{"compound": "amorphous In-Ga-Zn oxide (In:Ga:Zn = 1:1:2)", "system": "O atom (bonded to 1 Ga and 2 Zn; 2.84 Å from the defect) at an O vacancy holding two H (charge 0; as two H on metals; the missing O was bonded to 1 Ga and 2 Zn; nearest metals Ga at 1.9 Å, Zn at 1.9 Å, Zn at 2.1 Å, Zn at 3.1 Å and Ga at 3.3 Å)", "method": "DFT-r2SCAN", "remark": "such values missed their lab check; a learned potential made the glass", "¹⁷O quadrupolar coupling constant C_Q [MHz]": -2.59, "asymmetry ηQ of the quadrupole coupling tensor": 0.42}
{"compound": "amorphous In-Ga-Zn oxide (In:Ga:Zn = 3:2:1)", "system": "O atom (bonded to 2 In and 1 Ga; to 2 In, 1 Ga and 1 Zn without the defect; 3.51 Å from the defect) at interstitial H (charge +1; as a hydroxyl; nearest metals Zn at 2.4 Å, Ga at 2.5 Å, Zn at 2.5 Å, In at 2.9 Å and In at 3.1 Å)", "method": "HSE06 on r2SCAN geometries", "remark": "such values missed their lab check; a learned potential made the glass", "¹⁷O quadrupolar coupling constant C_Q [MHz]": 4.20}
{"compound": "amorphous Ga-Zn oxide (Ga:Zn = 5:1)", "system": "O atom (bonded to 3 Ga; 2.82 Å from the defect) at interstitial H (charge -1; as a hydroxyl; nearest metals Ga at 2.3 Å, Ga at 2.5 Å, Ga at 2.6 Å, Zn at 2.7 Å and Ga at 2.9 Å)", "method": "HSE06 on r2SCAN geometries", "remark": "such values missed their lab check; a learned potential made the glass; metals trap two of the electrons", "¹⁷O quadrupolar coupling constant C_Q [MHz]": 4.78}
{"compound": "amorphous gallium-zinc oxide (1:1 Ga:Zn)", "system": "O atom (bonded to 2 Ga and 1 Zn at 1.82 to 2.01 Å), melt-quench model no. 3, without defects", "method": "r2SCAN with semicore states", "remark": "such values missed their lab check; a learned potential made the glass", "¹⁷O quadrupolar coupling constant C_Q [MHz]": 5.79}
{"compound": "amorphous 2:1:3 indium-gallium-zinc oxide", "system": "O atom (bonded to 3 In; 3.72 Å from the defect) at an O vacancy holding two H (charge 0; as two H on metals; the missing O was bonded to 3 In and 1 Zn; nearest metals In at 2.0 Å, In at 2.1 Å, Zn at 2.5 Å, In at 2.6 Å and Zn at 3.2 Å)", "method": "LAK on r2SCAN geometries", "remark": "such values missed their lab check; a learned potential made the glass", "¹⁷O quadrupolar coupling constant C_Q [MHz]": 5.15}
{"compound": "amorphous 2:3:1 indium-gallium-zinc oxide", "system": "O atom (bonded to 3 In; to 3 In and 1 Ga without the defect; 2.78 Å from the defect) at an O vacancy (charge +2; the missing O was bonded to 1 In and 2 Ga; nearest metals Ga at 1.9 Å, In at 2.0 Å, Ga at 2.2 Å, In at 2.9 Å and Ga at 3.6 Å)", "method": "LAK on r2SCAN geometries", "remark": "such values missed their lab check; a learned potential made the glass; includes a lasting rearrangement of the glass", "¹⁷O quadrupolar coupling constant C_Q [MHz]": 3.39}
{"compound": "amorphous In-Ga-Zn oxide (In:Ga:Zn = 5:1:3)", "system": "O atom (bonded to 2 In and 1 Zn; 3.08 Å from the defect) at an O vacancy (charge +2; the missing O was bonded to 2 In and 2 Zn; nearest metals Zn at 2.4 Å, In at 2.6 Å, Zn at 2.6 Å, In at 2.7 Å and In at 3.3 Å)", "method": "LAK on r2SCAN geometries", "remark": "such values missed their lab check; a learned potential made the glass; includes a lasting rearrangement of the glass", "¹⁷O quadrupolar coupling constant C_Q [MHz]": 4.59}
{"compound": "amorphous In-Ga-Zn oxide (In:Ga:Zn = 1:3:6)", "system": "O atom (neighbours Ga at 1.95 Å (which has 5 O), In at 2.10 Å (5 O), Zn at 2.13 Å (4 O), Zn at 2.13 Å (4 O); 3.1 Å from the defect) at an O vacancy holding one H (charge +1; as H on metal; the missing O was bonded to 3 In and 1 Zn; nearest metals In at 2.2 Å, In at 2.5 Å, Zn at 2.5 Å, In at 2.5 Å and In at 3.0 Å)", "method": "HSE06 on r2SCAN geometries", "remark": "such values missed their lab check; a learned potential made the glass", "¹⁷O quadrupolar coupling constant C_Q [MHz]": -2.28, "asymmetry ηQ of the quadrupole coupling tensor": 0.20}